| formula | space group | system | functional | remark | result |
|---|---|---|---|---|---|
| Cu | Fm3̄m | substrate-free layer, 1.14 nm thick, parallel to the (110) plane, slab of 9 atomic layers, ordered O adlayer (5.5 atoms/nm²) on the top surface | r²SCAN | not checked against measurements | surface binding energy per adsorbed O atom with respect to ½ O₂ (negative if favourable, not ZPE-corrected) -1.71 eV |
| wurtzite AlN | P63mc | Hf on Al's site next to O on N's site, charge 0, atom: O with 3 Al at 1.79 to 2.03 Å and 1 Hf at 2.11 Å, part of the defect | r²SCAN | - | ground-state q_Bader(O) -1.67 e |
| fragmentation of surface-bound Mo(NH₃)(PF₃)₅ into surface-bound Mo(NH₃)(PF₃)₄ and PF₃ on the (001) face of beta-Mo₂N terminated by molybdenum and nitrogen | - | - | RPBE//rev-vdW-DF2 | a lower path, on which other bonds change too, may exist; only an estimate, as no saddle converged | forward barrier Ea,fwd, referenced to the adsorbed reactant 1.17 eV |
| As2Se3 | C2/m | Ag on As's site, on the 4i site with 6 Se neighbours at a mean 2.68 Å | r2SCAN+rVV10 | this charge state isn't settled | net atomic charge of Ag from Bader analysis, defect charge state 0 0.44 e |
| transition state in the aqueous oxidation of the Ge-H bond of GeH3-H by H2SO5 | - | 3 further explicit waters, etchant at 1 mol/L, its parts already together, one-step oxidation; at this point: Ge-O forms, H-O forms, Ge-H breaks, O-O breaks and H transfer | ωB97M-V/SMD//B3LYP-D4 | probably too high, as this functional overestimates saddles with a long O-O bond | Wiberg bond order (WBO) of the germanium–hydrogen bond to the leaving group 0.66; partial charge on the central Ge from IAO population analysis 0.47 e; IAO-derived partial atomic charge on the H being displaced 0.01 e; bond order (Wiberg) of the nascent Ge–O bond 0.11 |
| zinc-blende SiC | - | point defect Au_Si, overall spin moment 2 μB when the defect charge is +1, 3 μB when it is 0 | HSE06 + one-dimensional multiphonon theory | other routes probably dominate; such values missed their lab check badly, and real capture can be far faster | electron capture cross-section σn at 300 K via direct multiphonon emission, defect charge q = +1 before capture 4e-23 cm²; electron capture cross-section σn at 150 K via direct multiphonon emission, defect charge q = +1 before capture 3.7e-23 cm²; electron capture cross-section σn at 450 K via direct multiphonon emission, defect charge q = +1 before capture 9.6e-23 cm²; direct multiphonon rate coefficient for electron capture at T = 300 K into the defect with initial charge q = +1 8.4e-16 cm³/s; local Arrhenius activation energy of the electron-capture cross-section σn at about 300 K, trap charge +1 before capture 0.03 eV |
| zircon-type ZrSiO₄ | - | La_Zr-P_Si complex, lowest-energy structure taken separately for each charge | HSEsol | not checked against measurements | relaxation volume of the defect with charge 0 15.0 Å^3; strain derivative of the formation energy in charge state 0 under tensile biaxial strain in the (001) plane -345 meV/%; strain derivative of the defect formation energy for uniaxial stress along [100] (tensile strain positive), charge state 0, minimum over defect orientations -165 meV/%; dE_f/dε for uniaxial stress ∥ [100] (ε > 0 in tension, q = 0, max. over orientations) -162 meV/% |
| the gas-phase insertion SiCl(CH3)3 + SiHCl → CH3Si(CH3)2SiHCl2 | - | - | ωB97X-D3(BJ) | - | S(TS) − S(separated reactants) at 298 K and 1 bar on the singlet spin surface -169.6 J/(mol K); ΔZPE‡ (singlet, relative to separated reactants) 7.0 kJ mol⁻¹ |
| sapphire (Al₂O₃) | - | point defect Ptᵢ, overall spin moment 1 μB when the defect charge is +3, 0 μB when it is +2 | r2SCAN + one-dimensional multiphonon theory with HSE06 coupling | the same atoms are lower as another defect; a lower electronic state was found; other routes probably dominate; the repulsion is overstated; such values missed their lab check badly, and real capture can be far faster | direct multiphonon-emission cross section for valence-band hole capture at 300 K, q = +2 1.1e-24 cm² |
| β-Ga2O3 | C2/m | Te on O's site, charge +2, on the O site with 3 Ga at 1.84 to 1.94 Å, atom: Te with 1 O at 2.04 Å and 4 Ga at 2.53 to 3.11 Å, part of the defect | PBEsol ΔSCF on r2SCAN geometries | such values missed their lab check, which had only other elements | Te 3d core-level shift with respect to Te_O in the 0 charge state 2.21 eV |
| NH₃* → NH₂* + H* on Rh(111) precovered with 11.9 F/nm² | - | slab cell with a surface area of 1.01 nm² | harmonic transition-state theory on optB88-vdW//rev-vdW-DF2 | the same calculation in rev-vdW-DF2 missed its lab check on clean surfaces' barriers | lg(k_fwd/s⁻¹) at 200 °C -14.4; lg(k_fwd/s⁻¹) at 300 °C -9.6; lg(k_fwd/s⁻¹) at 400 °C -6.2 |
| monoclinic HfO₂ | P2₁/c | point defect Os_Hf, charge +3, spin 1/2, about C1 symmetry, nucleus: Os with 7 O at 1.83 to 2.16 Å, part of the defect and with the most spin | PBEsol on HSE06 geometries | - | ∫(ρ↑ − ρ↓) dV over the atom's Voronoi cell 0.562 electrons |
| amorphous indium gallium zinc oxide with an atomic ratio of In:Ga:Zn = 1:4:1 | - | O atom (bonded to 1 In, 1 Ga and 2 Zn; 2.92 Å from the defect) at an O vacancy holding two H (charge +2; as one H on metal and a hydroxyl; the missing O was bonded to 1 In, 1 Ga and 1 Zn; nearest metals Ga at 2.1 Å, Zn at 2.2 Å, In at 2.7 Å, Ga at 2.8 Å and Zn at 3.1 Å) | HSE06 on r2SCAN geometries | such values missed their lab check; a learned potential made the glass | ¹⁷O QCC (C_Q) 1.91 MHz |
| conversion of adsorbed Ir(cod) into adsorbed Ir(cyclo[CCH₂CH₂CHCHCH₂CH₂CH]) and adsorbed H on Ir(100) | - | cod: 1,5-cyclooctadiene | harmonic transition-state theory on optB88-vdW//rev-vdW-DF2 | the same calculation in rev-vdW-DF2 missed its lab check on barriers | lg(k_fwd/s⁻¹) at 200 °C 6.7; lg(k_fwd/s⁻¹) at 300 °C 7.7; lg(k_fwd/s⁻¹) at 400 °C 8.4; log10 of the reverse rate coefficient in s⁻¹ per surface site at 300 °C, for unit coverages of the reacting species 6.6 |
| Ti₃SiC₂ | P6₃/mmc | bound O–vacancy pair, with the vacancy on the C site,, nearest neighbors of O: 6 Ti | RPBE on rescaled r2SCAN geometries | not checked against measurements; the lowest interstitial has a host atom off its site, which may take a high barrier to reach | ZPE-uncorrected E_bind(O_i–vacancy) with attraction taken as positive 3.07 eV; Eb(O–vacancy) for interstitial O (positive = bound, incl. r²SCAN ZPE) 3.07 eV |
| TiC | Fm3̄m | vacancy-mediated Sb diffusion, on the Ti sublattice, in a pair with one Ti vacancy | r²SCAN | not checked against measurements; a lower path may be missing; activation energies built on it missed their lab check | 3D migration barrier 5.23 eV; highest saddle-point energy for solute jumps, relative to the most stable solute–vacancy pair 5.07 eV |
| hexagonal BN | - | Si_B-V_B complex, at the measured lattice, charge -1, spin 1/2, about C1 symmetry, nucleus: N with 3 B at 1.44 to 1.47 Å, 2.44 Å from the atom with the most spin | r2SCAN on HSE06 geometries | - | ¹⁴N quadrupole coupling constant e²qQ/h -0.10 MHz; ∫(ρ↑ − ρ↓) dV over the atom's Voronoi cell 0.031 electrons |
| MoSi₂ | I4/mmm | vacancy-mediated Nb diffusion, Mo-site species + V_Mo pair, chemical-potential range cut off by elemental precipitation or spontaneous vacancies, stability against other compounds not imposed | PBEsol on r2SCAN geometries | the same calculation in r2SCAN missed its lab check; may not be converged with the cell's size; a structure wasn't relaxed in its final electronic state; an upper bound; diffusion in real samples may be far faster | diffusion activation energy at the equilibrium vacancy concentration under Mo-rich conditions 10.05 eV; diffusion activation energy at the equilibrium vacancy concentration under Si-rich conditions 8.24 eV |
| water attack on the Si-P bond of the Si(OH)₃-PH₂ cluster (a model of phosphorus-doped silicon) in aqueous media, with cleavage of that bond | - | associative pathway in pure water, 3 extra explicit H2O | DLPNO-CCSD(T)/CBS//B3LYP-D4 plus ωB97M-V/SMD solvation | this method missed its lab check | relative free energy of the product complex (PC) at 25 °C, with the sum of the isolated reactants set to zero -70.3 kJ mol⁻¹ |
| an extra B atom in amorphous Ti42Si8N50 | - | in one cell, at the highest saddle of the easiest endless path, with nearby atoms N 1.39, Si 1.90, Si 2.14, Ti 2.15 Å away | r²SCAN | a learned potential made the glass | magnitude of the imaginary mode of B in a rigid host, lowest of three modes 118 1/cm; frequency of the second-lowest of the three boron vibrational modes with the host held fixed 558 1/cm; highest of the three B vibrational frequencies with host atoms fixed 1101 1/cm |
| the reaction SiBr3Cl* → SiBr2Cl* + Br* on Sc/Si-terminated ScSi(010) (axes c < a < b) | - | - | r2SCAN+rVV10//rev-vdW-DF2 | not checked against measurements | reaction energy at infinite separation of the adsorbed species -1.50 eV |
| cubic Y₂O₃ | - | Hf_Y-N_O complex, lowest-energy structure taken separately for each charge | r²SCAN | not checked against measurements | lowest eigenvalue of the elastic dipole tensor in charge state 0 (positive for lattice expansion) -7.0 eV; P2 (q = 0), elastic dipole tensor eigenvalue with P1 ≤ P2 ≤ P3 (positive for expansion) -6.4 eV; elastic dipole tensor, max. principal value (q = 0, > 0 for expansion) -2.9 eV |
| Ge adatom on Mo(100) | - | - | transition-state theory on RPBE with PBEsol's prefactor | the same calculation in r2SCAN+rVV10 missed its lab check on barriers; the prefactor is assumed, and may be tenfold off | exchange rate per path with a surface atom at 25 °C 9.3e-18 s⁻¹; exchange rate per path with a surface atom at 100 °C 8.9e-12 s⁻¹; exchange rate per path with a surface atom at 250 °C 5.9e-05 s⁻¹; exchange rate per path with a surface atom at 400 °C 0.35 s⁻¹ |
| F on O's site in amorphous InGaZnO4 of low density (4.75 g/cm³) | - | at an O site originally bonded to Zn at 1.95 Å, Zn at 2.00 Å, Zn at 2.05 Å, In at 2.06 Å | DD-PBE0 | a learned potential made the glass; not checked against measurements; one site in one model; one of its charges may have a lower form | (+/-) charge transition level below the CBM -0.38 eV |
| the reaction Ni(tmeda)(C2H4)Cl* → Ni(tmeda)Cl* + C2H4* on Al-terminated Ni2Al3(10-11) | - | tmeda: tetramethylethylenediamine | r2SCAN+rVV10//rev-vdW-DF2 | the same calculation in rev-vdW-DF2 missed its lab check; the saddle has no imaginary mode on a rigid slab | forward barrier Ea,fwd, referenced to the adsorbed reactant 0.03 eV |
| C replacing O, plus added H, near the interface of an amorphous Al₂O₃ layer on amorphous In₃GaZn₂O₈ | - | z = 0.3 Å into amorphous Al₂O₃, with z = 0 at interface 1 | HISS | one site in one model; includes a wider rearrangement of the stack; its depth differs with its charge; not checked against measurements | binding energy Eb referenced to an isolated H atom, positive for a bound state, with the defect charge unchanged at +3 4.53 eV; binding energy Eb referenced to an isolated H atom, positive for a bound state, with the defect charge unchanged at +1 4.04 eV |
| interstitial-type O defect near the boundary of non-crystalline HfO₂ on non-crystalline InGaZn₄O₇ | - | distance to interface 2 = 4.0 Å, in a-InGaZn₄O₇, CN(O) = 1 at q = +2, CN(Zn) = 4 at q = -2 | HISS | one site in one model; a metastable level in HSE06; the glass itself may hold the carrier; the same calculation in HSE06 missed its lab check | Fermi level above the amorphous InGaZn₄O₇ VBM at which charge states 0 and -1 have equal formation energy 2.70 eV |
| rearranged form of bare C54-TiSi₂(001), after adsorbing 23.0 O per nm² | - | 1.57 nm² slab cell | r2SCAN+rVV10 | a rebuilt layer, which a real surface needn't reach | surface work function 4.61 eV; ΔΦ relative to the unmodified surface 0.11 eV |
| product complex (PC) for the ligand exchange HfI₄(g) + Zn(C₂H₅)₂(g) → Hf(C₂H₅)I₃(g) + Zn(C₂H₅)I(g) | - | singlet state | PW6B95-D3(BJ)//ωB97X-D3(BJ) | not checked against measurements | H(298 K) − ΣH(free reactants, 298 K) -67.2 kJ mol⁻¹ |
| a 3-atom Ir cluster on α-cristobalite SiO2(101) with 2.4 OSiMe3 and 2.4 OH per nm² | - | - | r2SCAN+rVV10 | this method missed its lab check; reactions weren't searched for, so a lower one may exist | relative energy of the surface-bond-cleaving geometry versus the lowest-lying intact geometry -1.70 eV |
| amorphous indium gallium zinc oxide with an atomic ratio of In:Ga:Zn = 1:3:2 | - | O atom (of a hydroxyl; neighbours Ga at 1.91 Å (which has 4 O), Ga at 1.94 Å (5 O); H at 0.997 Å; 1.0 Å from the defect) at interstitial H (charge +1; as a hydroxyl; nearest metals Ga at 2.4 Å, Ga at 2.5 Å, Ga at 2.5 Å, Zn at 2.6 Å and In at 3.1 Å), spectrum broadened by 1 eV, photon energies calibrated using the experimental ZnO peak | r2SCAN with a full core hole | such values missed their lab check; a learned potential made the glass | E_onset (O K-edge, σ = 0.25 Mb) 534.27 eV; centroid energy of the O K-edge absorption spectrum between 528 and 548 eV 539.82 eV; energy position of peak 1 of 2 in the O K-edge X-ray absorption near-edge structure 536.2 eV; energy of the 2nd of 2 peaks in the O K-edge XANES 539.3 eV |
| aqueous [Ti(NH3)(H2O)6]⁴⁺ | - | capped trigonal prismatic, singlet | B3LYP-D4/C-PCM with no outer waters | - | Ti–NH3 bond length 2.123 Å; shortest Ti–O(aqua) bond length 1.995 Å; length of the longest titanium–water bond 2.100 Å |